Relaxed structures from a DFT study of SnO2 (P42/mnm); rutile-type structure, in tension along [100]

They can include metastable forms, forms that only their symmetry keeps from distorting, and reference structures, such as a clean host or a free molecule. Many lattices were held, and may come from another functional.

The crystal (SnO2), relaxed in r2SCAN with its tensile strain held at 1% and its other strains free:
{"group": "Pnnm", "cell": {"a": 4.734, "b": 4.81, "c": 3.198}, "sites": [["O", "4g", 0.196, 0.8079, 0.5], ["Sn", "2a", 0, 0, 0]]}

The crystal (SnO2), relaxed in r2SCAN with its tensile strain held at 2.5% and its other strains free:
{"group": "Pnnm", "cell": {"a": 4.691, "b": 4.881, "c": 3.191}, "sites": [["O", "4g", 0.1994, 0.811, 0.5], ["Sn", "2a", 0, 0, 0]]}

The crystal (SnO2), relaxed in r2SCAN with its tensile strain held at 5% and its other strains free:
{"group": "Pnnm", "cell": {"a": 4.621, "b": 5.0, "c": 3.18}, "sites": [["O", "4g", 0.204, 0.8151, 0.5], ["Sn", "2a", 0, 0, 0]]}

The crystal (SnO2), relaxed in r2SCAN with its tensile strain held at 7.5% and its other strains free:
{"group": "Pnnm", "cell": {"a": 4.557, "b": 5.119, "c": 3.168}, "sites": [["O", "4g", 0.2078, 0.8183, 0.5], ["Sn", "2a", 0, 0, 0]]}

The crystal (SnO2), relaxed in r2SCAN with its tensile strain held at 10% and its other strains free:
{"group": "Pnnm", "cell": {"a": 4.496, "b": 5.238, "c": 3.156}, "sites": [["O", "4g", 0.2111, 0.8212, 0], ["Sn", "2b", 0, 0, 0.5]]}

The crystal (SnO2), relaxed in r2SCAN with its tensile strain held at 12.5% and its other strains free:
{"group": "Pnnm", "cell": {"a": 4.438, "b": 5.357, "c": 3.144}, "sites": [["O", "4g", 0.2138, 0.8236, 0.5], ["Sn", "2a", 0, 0, 0]]}

The crystal (SnO2), relaxed in r2SCAN with its tensile strain held at 15% and its other strains free:
{"group": "Pnnm", "cell": {"a": 4.383, "b": 5.476, "c": 3.133}, "sites": [["O", "4g", 0.2161, 0.8259, 0.5], ["Sn", "2a", 0, 0, 0]]}

The crystal (SnO2), relaxed in r2SCAN with its tensile strain held at 17.5% and its other strains free:
{"group": "Pnnm", "cell": {"a": 4.337, "b": 5.595, "c": 3.122}, "sites": [["O", "4g", 0.2186, 0.8289, 0.5], ["Sn", "2a", 0, 0, 0]]}

The crystal (SnO2), relaxed in r2SCAN with its tensile strain held at 20% and its other strains free:
{"group": "Pnnm", "cell": {"a": 4.299, "b": 5.714, "c": 3.111}, "sites": [["O", "4g", 0.2201, 0.8313, 0.5], ["Sn", "2a", 0, 0, 0]]}

The crystal (SnO2), relaxed in r2SCAN with its tensile strain held at 22.5% and its other strains free:
{"group": "Pnnm", "cell": {"a": 4.268, "b": 5.833, "c": 3.1}, "sites": [["O", "4g", 0.2209, 0.8337, 0.5], ["Sn", "2a", 0, 0, 0]]}

The crystal (SnO2), relaxed in r2SCAN with its tensile strain held at 25% and its other strains free:
{"group": "Pnnm", "cell": {"a": 4.237, "b": 5.953, "c": 3.09}, "sites": [["O", "4g", 0.2215, 0.8361, 0.5], ["Sn", "2a", 0, 0, 0]]}

The crystal (SnO2), relaxed in r2SCAN with its tensile strain held at 30% and its other strains free:
{"group": "Pnnm", "cell": {"a": 4.184, "b": 6.191, "c": 3.072}, "sites": [["O", "4g", 0.2232, 0.8419, 0.5], ["Sn", "2a", 0, 0, 0]]}

The crystal (SnO2), relaxed in r2SCAN with its tensile strain held at 32.5% and its other strains free:
{"group": "Pnnm", "cell": {"a": 4.166, "b": 6.31, "c": 3.063}, "sites": [["O", "4g", 0.2229, 0.844, 0.5], ["Sn", "2a", 0, 0, 0]]}

The crystal (SnO2), relaxed in r2SCAN with its tensile strain held at 35% and its other strains free:
{"group": "Pnnm", "cell": {"a": 4.152, "b": 6.429, "c": 3.056}, "sites": [["O", "4g", 0.2227, 0.8467, 0.5], ["Sn", "2a", 0, 0, 0]]}

The crystal (SnO2), relaxed in r2SCAN with its tensile strain held at 27.5% and its other strains free:
{"group": "Pnnm", "cell": {"a": 4.21, "b": 6.072, "c": 3.081}, "sites": [["O", "4g", 0.2225, 0.8391, 0.5], ["Sn", "2a", 0, 0, 0]]}

The crystal (SnO2), relaxed in PBEsol with its tensile strain held at 1% and its other strains free:
{"group": "Pnnm", "cell": {"a": 4.739, "b": 4.816, "c": 3.207}, "sites": [["O", "4g", 0.1962, 0.8087, 0], ["Sn", "2b", 0, 0, 0.5]]}

The crystal (SnO2), relaxed in PBEsol with its tensile strain held at 2.5% and its other strains free:
{"group": "Pnnm", "cell": {"a": 4.696, "b": 4.888, "c": 3.2}, "sites": [["O", "4g", 0.1996, 0.8119, 0.5], ["Sn", "2a", 0, 0, 0]]}

The crystal (SnO2), relaxed in PBEsol with its tensile strain held at 5% and its other strains free:
{"group": "Pnnm", "cell": {"a": 4.626, "b": 5.007, "c": 3.188}, "sites": [["O", "4g", 0.2046, 0.8161, 0], ["Sn", "2b", 0, 0, 0.5]]}

The crystal (SnO2), relaxed in PBEsol with its tensile strain held at 7.5% and its other strains free:
{"group": "Pnnm", "cell": {"a": 4.558, "b": 5.126, "c": 3.176}, "sites": [["O", "4g", 0.2089, 0.8196, 0.5], ["Sn", "2a", 0, 0, 0]]}

The crystal (SnO2), relaxed in PBEsol with its tensile strain held at 10% and its other strains free:
{"group": "Pnnm", "cell": {"a": 4.494, "b": 5.245, "c": 3.164}, "sites": [["O", "4g", 0.2124, 0.8225, 0.5], ["Sn", "2a", 0, 0, 0]]}

The crystal (SnO2), relaxed in PBEsol with its tensile strain held at 12.5% and its other strains free:
{"group": "Pnnm", "cell": {"a": 4.435, "b": 5.365, "c": 3.153}, "sites": [["O", "4g", 0.215, 0.8245, 0], ["Sn", "2b", 0, 0, 0.5]]}

The crystal (SnO2), relaxed in PBEsol with its tensile strain held at 15% and its other strains free:
{"group": "Pnnm", "cell": {"a": 4.382, "b": 5.484, "c": 3.141}, "sites": [["O", "4g", 0.2176, 0.827, 0], ["Sn", "2b", 0, 0, 0.5]]}

The crystal (SnO2), relaxed in PBEsol with its tensile strain held at 17.5% and its other strains free:
{"group": "Pnnm", "cell": {"a": 4.332, "b": 5.603, "c": 3.13}, "sites": [["O", "4g", 0.2197, 0.8293, 0], ["Sn", "2b", 0, 0, 0.5]]}

The crystal (SnO2), relaxed in PBEsol with its tensile strain held at 20% and its other strains free:
{"group": "Pnnm", "cell": {"a": 4.288, "b": 5.722, "c": 3.118}, "sites": [["O", "4g", 0.222, 0.832, 0.5], ["Sn", "2a", 0, 0, 0]]}

The crystal (SnO2), relaxed in PBEsol with its tensile strain held at 22.5% and its other strains free:
{"group": "Pnnm", "cell": {"a": 4.248, "b": 5.842, "c": 3.108}, "sites": [["O", "4g", 0.2238, 0.8347, 0.5], ["Sn", "2a", 0, 0, 0]]}

The crystal (SnO2), relaxed in PBEsol with its tensile strain held at 25% and its other strains free:
{"group": "Pnnm", "cell": {"a": 4.215, "b": 5.961, "c": 3.097}, "sites": [["O", "4g", 0.2248, 0.837, 0.5], ["Sn", "2a", 0, 0, 0]]}

The crystal (SnO2), relaxed in PBEsol with its tensile strain held at 30% and its other strains free:
{"group": "Pnnm", "cell": {"a": 4.162, "b": 6.199, "c": 3.079}, "sites": [["O", "4g", 0.2255, 0.8416, 0], ["Sn", "2b", 0, 0, 0.5]]}

The crystal (SnO2), relaxed in PBEsol with its tensile strain held at 32.5% and its other strains free:
{"group": "Pnnm", "cell": {"a": 4.143, "b": 6.318, "c": 3.07}, "sites": [["O", "4g", 0.2251, 0.8435, 0], ["Sn", "2b", 0, 0, 0.5]]}

The crystal (SnO2), relaxed in PBEsol with its tensile strain held at 35% and its other strains free:
{"group": "Pnnm", "cell": {"a": 4.125, "b": 6.438, "c": 3.062}, "sites": [["O", "4g", 0.2251, 0.846, 0.5], ["Sn", "2a", 0, 0, 0]]}

The crystal (SnO2), relaxed in PBEsol with its tensile strain held at 27.5% and its other strains free:
{"group": "Pnnm", "cell": {"a": 4.186, "b": 6.08, "c": 3.088}, "sites": [["O", "4g", 0.2249, 0.8389, 0], ["Sn", "2b", 0, 0, 0.5]]}

The crystal (SnO2), relaxed in RPBE with its tensile strain held at 1% and its other strains free:
{"group": "Pnnm", "cell": {"a": 4.849, "b": 4.925, "c": 3.246}, "sites": [["O", "4g", 0.1948, 0.8088, 0], ["Sn", "2b", 0, 0, 0.5]]}

The crystal (SnO2), relaxed in RPBE with its tensile strain held at 2.5% and its other strains free:
{"group": "Pnnm", "cell": {"a": 4.811, "b": 4.998, "c": 3.238}, "sites": [["O", "4g", 0.1977, 0.8118, 0], ["Sn", "2b", 0, 0, 0.5]]}

The crystal (SnO2), relaxed in RPBE with its tensile strain held at 5% and its other strains free:
{"group": "Pnnm", "cell": {"a": 4.752, "b": 5.12, "c": 3.225}, "sites": [["O", "4g", 0.2017, 0.8159, 0.5], ["Sn", "2a", 0, 0, 0]]}

The crystal (SnO2), relaxed in RPBE with its tensile strain held at 7.5% and its other strains free:
{"group": "Pnnm", "cell": {"a": 4.696, "b": 5.242, "c": 3.212}, "sites": [["O", "4g", 0.2051, 0.8193, 0.5], ["Sn", "2a", 0, 0, 0]]}

The crystal (SnO2), relaxed in RPBE with its tensile strain held at 10% and its other strains free:
{"group": "Pnnm", "cell": {"a": 4.644, "b": 5.363, "c": 3.2}, "sites": [["O", "4g", 0.2084, 0.8227, 0], ["Sn", "2b", 0, 0, 0.5]]}

The crystal (SnO2), relaxed in RPBE with its tensile strain held at 12.5% and its other strains free:
{"group": "Pnnm", "cell": {"a": 4.6, "b": 5.485, "c": 3.187}, "sites": [["O", "4g", 0.2106, 0.8254, 0.5], ["Sn", "2a", 0, 0, 0]]}

The crystal (SnO2), relaxed in RPBE with its tensile strain held at 15% and its other strains free:
{"group": "Pnnm", "cell": {"a": 4.562, "b": 5.607, "c": 3.174}, "sites": [["O", "4g", 0.2122, 0.8281, 0.5], ["Sn", "2a", 0, 0, 0]]}

The crystal (SnO2), relaxed in RPBE with its tensile strain held at 17.5% and its other strains free:
{"group": "Pnnm", "cell": {"a": 4.534, "b": 5.729, "c": 3.161}, "sites": [["O", "4g", 0.2133, 0.8309, 0.5], ["Sn", "2a", 0, 0, 0]]}

The crystal (SnO2), relaxed in RPBE with its tensile strain held at 20% and its other strains free:
{"group": "Pnnm", "cell": {"a": 4.515, "b": 5.851, "c": 3.15}, "sites": [["O", "4g", 0.2133, 0.8332, 0.5], ["Sn", "2a", 0, 0, 0]]}

The crystal (SnO2), relaxed in RPBE with its tensile strain held at 22.5% and its other strains free:
{"group": "Pnnm", "cell": {"a": 4.503, "b": 5.973, "c": 3.138}, "sites": [["O", "4g", 0.2137, 0.8364, 0.5], ["Sn", "2a", 0, 0, 0]]}

The crystal (SnO2), relaxed in RPBE with its tensile strain held at 27.5% and its other strains free:
{"group": "Pnnm", "cell": {"a": 4.494, "b": 6.217, "c": 3.117}, "sites": [["O", "4g", 0.213, 0.842, 0.5], ["Sn", "2a", 0, 0, 0]]}

The crystal (SnO2), relaxed in RPBE with its tensile strain held at 30% and its other strains free:
{"group": "Pnnm", "cell": {"a": 4.5, "b": 6.339, "c": 3.107}, "sites": [["O", "4g", 0.2123, 0.8449, 0], ["Sn", "2b", 0, 0, 0.5]]}

The crystal (SnO2), relaxed in RPBE with its tensile strain held at 25% and its other strains free:
{"group": "Pnnm", "cell": {"a": 4.496, "b": 6.095, "c": 3.127}, "sites": [["O", "4g", 0.2136, 0.8392, 0.5], ["Sn", "2a", 0, 0, 0]]}
